formula	symmetry	case	method	remark	result
MgY3Ag4	P4/mmm, #123	Cu-on-Ag substitution (CuAg), 1/16 substitution	r²SCAN+SOC	-	electronic density of states near the Fermi level (within about 0.4 eV) 0.675 states/eV per atom
Zr3Pd4Ge2Si2	C2/m	neutral Pd-on-Ge antisite, 33-atom cell	HSE06 hybrid DFT	-	electronic density of states near the Fermi level (within about 0.4 eV) 0.331 states/eV per atom
LiSc2NbN4	Fmm2, #42	P-on-N substitution (PN) (next to 1 Li, 1 Nb and 4 Sc), 1/16 substitution	DFT (PBEsol)	-	calculated maximum bandgap in the neighbourhood of the Fermi energy 0.581 eV; calculated energy gap between occupied and unoccupied states 0.581 eV
Ti2Ni2Zn3	R-3m, #166	-	r2SCAN meta-GGA	-	mean atomic volume 14 A^3/atom
Co2Pt3Ni	P-3	neutral Ni vacancy, 36-atom cell, from the pure elements	DFT (PBEsol)	-	ΔEf 1.5 eV
UWC2(010) surface	Pnma, #62	8.0 Å thin film	DFT (PBEsol)	-	vacuum work function 3.5 eV
Pd2NiAu(10-10) surface	R-3m, #166	4.8 Å thin film	HSE06 hybrid DFT	doubtful: it includes the strain energy of another functional's geometry	surface energy σ 1.5 J m-2
Cs2CdS2	Ibam, #72	neutral S self-interstitial (S_i), 50 atoms per supercell	r2SCAN meta-GGA	-	maximum change in position of a host atom 0.747 Å
Ir2Pt(100) surface	I4/mmm, #139	5.5 Å thin film	r2SCAN meta-GGA	-	electronic density of states near the Fermi level (within about 0.2 eV) 1.516 states/eV per atom
HfRhPtAl	I-4m2, #119	Si-on-Al substitution (SiAl), 1/8 substitution	PET-OMat-S (machine-learned potential)	-	substitution energy 0.8 eV
ordered In0.5Al0.5As0.5Sb0.5(100) surface	Pmn21, #31	19.5 Å thin film	PET-MAD-S 1.6 (machine-learned potential)	-	surface energy σ 0.5 J m-2
Ba2AgCu	R3m, #160	neutral Ag vacancy (VAg), 28 atoms per supercell	r2SCAN meta-GGA	-	average outward displacement of the defect's nearest neighbors 0.124 Å; maximum change in position of a host atom 0.124 Å